Computed values

Crystal	System	Method	Remark	Initial-state ΔBE(O 1s) vs. the O mean in the defect-free film [eV]	Defect-induced initial-state shift in the O 1s binding energy of the same atom [eV]
amorphous oxide of Ga and Zn in the atomic ratio 2:1	O atom (bonded to 3 Ga; 2.95 Å from the defect) at an O vacancy holding one H (charge -1; as H on metal; the missing O was bonded to 2 Ga and 1 Zn; nearest metals Ga at 1.8 Å, Ga at 1.9 Å, Ga at 3.1 Å, Ga at 3.1 Å and Zn at 3.3 Å)	r2SCAN meta-GGA	not checked against measurements; a learned potential made the glass; metals trap two of the electrons; without the cell's charged background, about 0.2 eV higher per unit of positive charge; with the core hole its sign may differ	0.48	0.07
non-crystalline In–Ga–Zn oxide with [In]:[Ga]:[Zn] = 3:2:1	O atom (neighbours Ga at 2.08 Å (which has 4 O), In at 2.09 Å (5 O), In at 2.14 Å (5 O), In at 2.50 Å (6 O); 2.47 Å from the defect) at an O vacancy (charge +2; the missing O was bonded to 1 In, 1 Ga and 1 Zn; nearest metals Ga at 2.2 Å, In at 2.5 Å, Zn at 2.6 Å, In at 3.1 Å and Ga at 3.5 Å)	r2SCAN meta-GGA	not checked against measurements; a learned potential made the glass; without the cell's charged background, about 0.2 eV higher per unit of positive charge; with the core hole its sign may differ	0.93	1.11
amorphous oxide of Ga and Zn in the atomic ratio 5:1	O atom (bonded to 3 Ga and 1 Zn; to 2 Ga and 1 Zn without the defect; 3.51 Å from the defect) at interstitial H (charge -1; as a hydroxyl; nearest metals Ga at 2.4 Å, Ga at 2.5 Å, Ga at 2.9 Å, Ga at 3.0 Å and Ga at 3.2 Å)	r2SCAN meta-GGA	not checked against measurements; a learned potential made the glass; metals trap two of the electrons; includes a lasting rearrangement of the glass; without the cell's charged background, about 0.2 eV higher per unit of positive charge; with the core hole its sign may differ	-0.17	0.29
amorphous oxide of In and Ga in the atomic ratio 1:2	O atom (bonded to 3 Ga; 2.11 Å from the defect) at an O vacancy holding one H (charge +1; as H on metal; the missing O was bonded to 1 In and 2 Ga; nearest metals Ga at 1.8 Å, Ga at 1.9 Å, In at 2.1 Å, Ga at 3.0 Å and Ga at 3.3 Å)	r2SCAN meta-GGA	not checked against measurements; a learned potential made the glass; without the cell's charged background, about 0.2 eV higher per unit of positive charge; with the core hole its sign may differ	-0.02	0.59